| Formula | Space group | Case | Method | Isotropic part of the ¹⁷O hyperfine tensor [MHz] | Electron–nuclear dipolar coupling constant T for ¹⁷O (A∥ = A_iso + 2T) [MHz] | Oxygen-17 quadrupole coupling constant (QCC) [MHz] | Nuclear quadrupole coupling asymmetry η | Atomic spin population (Voronoi partitioning) [electrons] | N_s↑ − N_s↓ in the atom's PAW sphere [electrons] |
|---|---|---|---|---|---|---|---|---|---|
| monoclinic HfO2 | P21/c | Al on Hf's site next to W on Hf's site, charge -2, spin 3/2, about C1 symmetry, nucleus: O with 3 Hf at 2.14 to 2.27 Å and 1 W at 2.20 Å, 2.2 Å from the atom with the most spin | HSE06 | -2.43 | 1.72 | -1.07 | 0.67 | 0.086 | 0.001 |